Computed values

At the LAK level, Mg6SeSTe4 in Cm shows an electron effective mass of 0.24 mₑ.
At the r2SCAN level, monoclinic Pb6S2Te3Se in C2 (remark: doubtful) shows an electron effective mass of 0.17 mₑ.